Compound; Symmetry; System; Functional; Remark; Result
amorphous Ga-Zn oxide (Ga:Zn = 2:1); -; "Ga atom (neighbours O at 1.82, 1.87 and 1.89 Å; H at 1.57 Å; nearest metal Ga at 2.85 Å; 1.57 Å from the defect) at an O vacancy holding one H (charge +1; as H on metal; the missing O was bonded to 2 Ga and 1 Zn; nearest metals Ga at 1.8 Å, Zn at 2.0 Å, Ga at 2.5 Å, Zn at 3.1 Å and Ga at 3.3 Å)"; DFT (r2SCAN); "not checked against measurements; a learned potential made the glass; without the cell's charged background, about 0.2 eV higher per unit of positive charge; with the core hole its sign may differ"; "initial-state Ga 1s core-level binding energy shift relative to the Ga average in the defect-free film 0.16 eV; Ga 1s binding energy shift without final-state effects, relative to the same atom in the absence of the defect 0.27 eV"
the gas-phase reaction CH3Cl → CH3 + Cl; -; -; a collision-limit estimate on CCSD(T)//PBE0-D3(BJ); not checked against measurements; "upper-limit estimate of log10(k_∞ / s⁻¹) at T = 200 °C -21.0; upper-limit estimate of log10(k_∞ / s⁻¹) at T = 300 °C -14.4; upper-limit estimate of log10(k_∞ / s⁻¹) at T = 400 °C -9.8"
a-InGaZnO4 obtained at a quenching rate of 3 K ps⁻¹; -; O atom (bonded to 3 Ga at 1.83 to 1.96 Å), non-defective cell, melt-quench realization 7; LAK on r2SCAN geometries; "such values missed their lab check; a learned potential made the glass; the sign means little, as η is near 1"; NQCC C_Q for ¹⁷O -2.72 MHz
amorphous Al2O3 with 7.2 OH per nm²; -; "reaction O-H* + MoO2Br2 → O-MoO2Br* + HBr at a full inhibitor layer of acetylacetone (enol) (bound by Hacac + OH* → C5H7O2* + H2O; 3.6 per nm²), less one molecule per cell,, 1.11 nm² cell"; ωB97M-V//r2SCAN+rVV10; "not checked against measurements; an unconfirmed saddle; one patch of a glass that a learned potential made; the slab has a lower form"; "energy of the transition state with respect to the separated reactants -0.73 eV; E_a from the adsorbed state 0.52 eV; inhibitor-induced shift in transition-state energy (inhibited minus uninhibited surface, each at its best site) 0.20 eV"
amorphous In-Ga-Zn oxide (In:Ga:Zn = 10:1:1); -; O atom (bonded to 3 In at 2.08 to 2.19 Å), defect-free, quenched sample 3; DFT (r2SCAN); "such values missed their lab check; a learned potential made the glass"; "NQCC C_Q for ¹⁷O 5.84 MHz; electric field gradient asymmetry parameter 0.47"
gaseous ZrF(OH)2; -; name: fluorodihydroxozirconium; binary-encounter-Bethe (BEB) theory on Hartree-Fock orbitals with an ωB97M-V threshold; "not checked against measurements; Hartree-Fock's electronic state may differ from DFT's"; "Maxwellian EII rate coefficient at kT_e = 2 eV 5.2e-16 m³/s; Maxwellian EII rate coefficient at kT_e = 3 eV 2.5e-15 m³/s; Maxwellian EII rate coefficient at kT_e = 5 eV 1.2e-14 m³/s; Maxwellian EII rate coefficient at kT_e = 10 eV 5.6e-14 m³/s"
[Ni(C2H2N3)(H2O)5]+ in water; -; "octahedral, triplet, ligand bound by 1 ring N; ligand, in any protonation state: 1,2,3-triazole"; B3LYP-D4/C-PCM with 12 explicit outer waters; -; "average distance between Ni and the coordinating ring N of the ligand 2.045 Å; mean Ni–O(H2O) bond length 2.118 Å; n_HB donated to outer-shell waters 8; number of hydrogen bonds accepted from outer-sphere water molecules 6"
[B(OH)3](aq) + C4H6O6 ⇌ [B(C4H4O6)(OH)](aq) + 2 H2O; -; ligand, in any protonation state: L-tartrate; DLPNO-CCSD(T)/CBS//B3LYP-D4 plus ωB97M-V/SMD solvation with no outer waters; not checked against measurements, and ωB97M-V/SMD's mean absolute error on binding constants is 8.1 log units; decadic logarithm of K_eq at 25 °C -2.0
atomic C adsorbed on Ru(0001) precovered with 3.9 CN per nm²; -; 1.02 nm² cell; r2SCAN+rVV10//rev-vdW-DF2; the same calculation in rev-vdW-DF2 missed its lab check on clean surfaces; "formation energy ΔE_f with respect to gaseous CH4 and H2 1.67 eV; weakening of adsorption relative to the clean surface (positive if weaker) 0.53 eV"
AgAuZn2; Fm-3m; J ∥ [10-1] on (111), single crystal, Fuchs-Sondheimer-type diffuse surfaces with p = 0; r2SCAN + a Boltzmann size-effect model; "not checked against measurements; its bulk resistivity comes from a calculation that missed its lab check"; "295 K resistivity of a square nanowire, 5 nm × 5 nm cross-section 24.8 μΩ cm; 295 K resistivity of a square nanowire, 10 nm × 10 nm cross-section 15.4 μΩ cm; 295 K resistivity of a square nanowire, 20 nm × 20 nm cross-section 10.7 μΩ cm"
bare Mo(110) versus amorphous SiO2 with 4.1 OH per nm²; -; "initial uptake of bis(tert-butylimido)bis(dimethylamido)molybdenum after the inhibitor acetic acid (100 Pa; a layer with a one-molecule gap in each cell wherever it stays), precursor at 10 Pa"; transition-state theory on optB88-vdW//r2SCAN+rVV10 (no better than guessing on published processes); "r2SCAN+rVV10 missed its lab check on sticking probabilities; first steps on ideal surfaces, not a film's selectivity; one patch of a glass that a learned potential made; the limits are for a further step that takes 1 s or no time; the slab has a lower form; this approach missed its lab check on selectivity; uptake on SiO2 is rough"; "lower limit of the common logarithm of the Mo(110)-to-SiO2 uptake-rate ratio at 150 °C -15.3; upper bound on log10 of the uptake-rate ratio, Mo(110) to SiO2, at 150 °C 0.0"
amorphous InGaZnO_x (In/Ga/Zn molar ratio 2/3/1); -; "H atom (neighbours Zn at 1.85 Å (which has 5 O), Zn at 1.86 Å (4 O); nearest O at 2.57 and 2.58 Å) with the most spin in its sphere at interstitial H (charge 0; as H on metal; nearest metals Zn at 1.9 Å, Zn at 1.9 Å, In at 2.8 Å, In at 3.0 Å and Ga at 3.2 Å)"; HSE06 on r2SCAN geometries; "a learned potential made the glass; this form is never the stable one in HSE06"; integrated s spin density within the atom's PAW sphere 0.238 electrons
neutral Sc atom interacting with a neutral Mn atom in vacuum; -; lowest electronic state found, classical scattering, repulsive part of the potential, Mn projectile on a stationary Sc target, lab-frame energy; scalar-relativistic r2SCAN; not checked against measurements; "−(1/N)(dE/dx)_n at E = 222 eV 316 eV Å²; −(1/N)(dE/dx)_n at E = 667 eV 588 eV Å²; −(1/N)(dE/dx)_n at E = 2222 eV 1080 eV Å²; −(1/N)(dE/dx)_n at E = 6666 eV 1570 eV Å²"
the reaction CH2C(O)NC* → CH2CO* + CN* on Ni(111); -; -; rev-vdW-DF2; not checked against measurements; reaction energy at infinite separation of the adsorbed species -0.09 eV
SiIN(CH3)2 adsorbed on Si/Ti-terminated C54-TiSi2(131) (axes a < b < c); -; -; optB88-vdW//rev-vdW-DF2; "the same calculation in rev-vdW-DF2 missed its lab check; a bond is so stretched that an adsorbate may be little more than its pieces; some starts fell apart, so it may be short-lived"; formation energy with gas-phase CH4, NH3, SiH4, HI and H2 molecules as reference -1.93 eV
gas-phase dissociation Nb(NtBu)Cl → NbCl + NtBu; -; -; PBE0-D3(BJ)//ωB97X-D3(BJ); not checked against measurements; D_0 5.27 eV
reaction SiClF(a) → SiF(a) + Cl(a) on RhSi(011) in the MnP structure with Si termination (axes b < a < c); -; -; harmonic transition-state theory on rev-vdW-DF2; this method missed its lab check on barriers; "log10(k_f/s⁻¹) at 200 °C 9.2; log10(k_f/s⁻¹) at 300 °C 9.9; log10(k_f/s⁻¹) at 400 °C 10.3; log10 of the reverse rate constant in s⁻¹ at 300 °C, per site at unit coverages 9.8"
the gas-phase dissociative ionization e⁻ + MoO2I2 → MoOI2 + O⁺ + 2 e⁻; -; -; ωB97M-V//ωB97X-D3(BJ); not checked against measurements; thermochemical threshold E_th(0 K) 19.46 eV
complexation reaction [Bi(H2O)8]³⁺ + C2H7NO = [Bi(C2H8NO)(OH)(H2O)5]³⁺ + 2 H2O in water; -; ligand, in any protonation state: ethanolamine; DLPNO-CCSD(T)/CBS//B3LYP-D4 plus ωB97M-V/SMD solvation with no outer waters; "the same calculation in ωB97M-V/SMD missed its lab check; the method's mean absolute error on like measurements is 9.5 log units"; decadic logarithm of the complexation constant at 25 °C 8.4
gaseous VO(NH2); -; name: amidooxovanadium; PBE0-D3(BJ)//ωB97X-D3(BJ); the singlet is spin-contaminated, so the true gap is probably about twice this; singlet–triplet splitting ΔE_ST (singlet minus triplet, no ZPE) 0.33 eV
amorphous InGaZnO_x (In/Ga/Zn molar ratio 4/1/1); -; "O atom (of a hydroxyl; neighbours In at 2.18 Å (which has 6 O), In at 2.21 Å (6 O); H at 0.980 Å; 0.98 Å from the defect) at interstitial H (charge -1; as a hydroxyl; nearest metals In at 2.3 Å, Zn at 2.4 Å, In at 2.6 Å, In at 2.7 Å and In at 3.4 Å)"; DFT (r2SCAN); "not checked against measurements; a learned potential made the glass; it may ionize in a larger cell; metals trap two of the electrons, and in HSE06 such forms are almost never as stable as charge +1; includes a lasting rearrangement of the glass; without the cell's charged background, about 0.2 eV higher per unit of positive charge; with the core hole its sign may differ"; "initial-state O 1s core-level binding energy shift relative to the O average in the defect-free film 0.69 eV; O 1s binding energy shift without final-state effects, relative to the same atom in the absence of the defect 0.26 eV"
otherwise H-terminated Si(001)-2×1; -; band of the antisymmetric Sn-H stretch of SnH3 bonded to Ge (2 modes per cell) at the reacting site after the step SnH4(g) → SnH3* + H* (at the two atoms of one dimer (bare Ge and bare Ge)), simulation cell of 2.4 nm²; rev-vdW-DF2; the product may have lower forms; harmonic freq. (intensity-weighted avg.) 1838 cm^-1
wurtzite OZn; -; P_{O}, neutral charge state with 1 unpaired electron; hybrid DFT (HSE06); -; "P-Zn bond length (2 nearest Zn atoms) 2.24 Å; harmonic phosphorus–zinc stretch constant for the 2 closest zinc atoms 7.0 eV/Å²; distance between P and its 3rd closest Zn neighbor 2.25 Å; k_stretch(P–Zn) for the 3rd nearest Zn 7.9 eV/Å²; P–Zn distance (4th nearest Zn atom) 2.31 Å; spring constant along the line from phosphorus to the 4th closest zinc atom 4.6 eV/Å²"
second transition state in the aqueous oxidation of the Ge-Si bond of Ge(OH)2F-SiH3 (a cluster model of SiGe) by peracetic acid; -; "3 further explicit waters, etchant at 1 mol/L, multistep oxidation; at this point: Si-O forms, Ge-Si breaks, O-O breaks and H transfer"; B3LYP-D4/C-PCM; -; "interatomic distance r(Ge-Si) for the bond to the departing group 2.381 Å; magnitude of the imaginary vibrational frequency 60 cm^-1"
HCO on Pt(111); -; -; rev-vdW-DF2; this method missed its lab check; E_form (ref. CH4(g), H2O(g), H2(g)) 1.38 eV
the reaction SiI3CH3* → SiI2CH3* + I* on Si-terminated tetragonal MoSi2(112); -; -; harmonic transition-state theory on optB88-vdW//rev-vdW-DF2; the same calculation in rev-vdW-DF2 missed its lab check on barriers; "log10(k_f/s⁻¹) at 200 °C 10.2; log10(k_f/s⁻¹) at 300 °C 10.7; log10(k_f/s⁻¹) at 400 °C 11.1; log10 of the reverse rate constant in s⁻¹ at 300 °C, per site at unit coverages -2.5; log₁₀ of the surface reaction probability per collision from the gas phase at 300 °C -0.1"
CoSi2; Fm-3m; (311) surface, outer planes as cut: Co/Si/Si/Co at depths of 0.0/0.4/1.2/1.6 Å; r2SCAN+rVV10//rev-vdW-DF2; not checked against measurements; surface formation energy (at mid-range chemical potentials) 2.89 J m-2
hexagonal La2O3; P-3m1; interstitial O, charge +1, spin 1/2, about Ci symmetry, nucleus: La with 7 O at 2.37 to 2.75 Å, 4.11 Å from the atom with the most spin, mean of 2 alike; hybrid DFT (HSE06); "this charge is never the stable one; the isotropic part lacks core polarization"; "smallest-magnitude principal value of the HFC tensor A(¹³⁹La) 0.56 MHz; principal ¹³⁹La hyperfine coupling of second-largest magnitude 0.76 MHz; largest-magnitude principal value of the ¹³⁹La hyperfine tensor 2.06 MHz"
amorphous SiO2 with 4.1 OH/nm²; -; "H2 adsorbed on a full inhibitor layer of bis(dimethylamino)dimethylsilane (bound by SiMe2(NMe2)2 + H* → SiC4H12N* + C2H7N; 2.1 per nm²), 1.45 nm² surface unit cell, gas-phase pressure of 10 Pa"; transition-state theory on optB88-vdW//r2SCAN+rVV10; "r2SCAN+rVV10 missed its lab check on layers' densities and losses; one patch of a glass that a learned potential made; the slab has a lower form"; log10 of the equilibrium fractional coverage by the intact molecule at 250 °C, ignoring reactions -8.1
In- and Nb-codoped o-HfO2 (Pca2₁), In at 6.25% and Nb at 6.25% of the cation sublattice; -; fully relaxed at zero stress, one Hf28In2Nb2O64 special quasirandom structure, uniform switching path that exchanges the polar and spacer layers; DFT (r2SCAN); not checked against measurements; "polarization switching barrier 51.9 meV per formula unit; energy of the switched state relative to the initial state, with the dopant sites unchanged 1.3 meV per formula unit; half of the polarisation reversal 2P_s along the c-axis 51.9 μC/cm²"
free-standing (112) slab of tetragonal (P42/nmc) Hf0.5Zr0.5O2 with 8 cation layers; -; indexing cell: 3.6 × 3.6 × 5.2 Å, cation order: alternating Hf/Zr planes, H2O coverage: 1 per 37 Å² cell on each face; r2SCAN+rVV10; "not checked against measurements; it may have no barrier to the lower form; sensitive to the arrangement of H; only metastable"; "effective coordination number (ECN) in cation layer 7, counting from the face with higher E_vac 6.1; effective coordination number (ECN) in cation layer 8, counting from the face with higher E_vac 5.6"
solid Al(C12H22N3)(Me)2 (C12H22N3 has SMILES CN(C)Cc1ccc(CNC(C)(C)C)[n-]1); -; P21/c molecular crystal with 4 formula units in the primitive unit cell; rev-vdW-DF2; "this method missed its lab check on differences between like compounds; this functional's sublimation energies depend on the pseudopotentials"; "static-lattice sublimation energy 130.4 kJ/mol; sublimation enthalpy at 298 K from the static energy with a −2RT correction 125.4 kJ/mol; intermolecular cohesive energy (molecules fixed in their crystal conformation) 136.5 kJ/mol; energy change on relaxing an isolated molecule from its crystal geometry -6.2 kJ/mol"